Computed values

crystal  symmetry  case  functional  result
Cu2MgSiTe4  I-42m  (001) surface, ending in half a plane of Cu over 2 Te  r2SCAN+rVV10  Δz of surface Cu (positive away from the slab center) -1.28 angstrom
Mg$_2$Ni$_9$Y  #166  neutral point defect $\mathrm{v_{Y}}$, Y-rich limit  r2SCAN meta-GGA  formation enthalpy 4.64 eV
CuLaNiSi$_2$  #129  (100) facet, top layer CuLaNiSi2, then CuLaNiSi2  r2SCAN meta-GGA  E$_{surf}$ 1.53 J/m2
perovskite InLaO$_3$  -  (100) facet, top layer 2 O, then LaO  r2SCAN meta-GGA  E$_{surf}$ 1.17 J/m2
Y3Au3Sb4  I-43d  interstitial H  DD-RSH-CAM  E(+/0) - E$_{VBM}$ 0.77 eV; E$_{CBM}$ - E(+/0) 0.00 eV
ZnSn$_{0.125}$Si$_{0.875}$As$_2$  #122  random substitutional alloy  r2SCAN+rVV10  cell volume per atom 21.7 A^3/atom
CFe$_2$La$_2$Si$_2$  #12  (100) facet, top layer La, then C  r2SCAN meta-GGA  WF 2.44 eV
Ti3P-type Nb$_3$Si  #86  (100) facet, top layer Nb, then Si  r2SCAN meta-GGA  WF 3.94 eV
K4MgW3O12  P-1  (001) surface, ending in half a plane of K over O  r2SCAN meta-GGA  mean E$_{surf}$ 0.29 J/m2; E − E$_{VBM}$ of occupied surface states 0.14 eV; directionally averaged mean tensile surface stress f 0.1 N/m
ordered ZrSe$_{0.5}$S$_{1.5}$  #12  (100) facet, top layer Se, then 3 S  r2SCAN+rVV10  E$_{cleav}$ 17.0 meV/Å^2; isotropic part of the surface stress tensor (positive for tension) 0.0 N/m
CoGa4  Im-3m  (110) surface, ending in half a plane of Ga over CoGa2  r2SCAN meta-GGA  E$_{surf}$ 0.84 J/m2
hexagonal La$_2$O$_3$  #164  $\mathrm{Ga_{i}}$ migration, q=+1  HSE06 hybrid DFT  migration energy for two-dimensional diffusion in the (0 0 1) plane 1.55 eV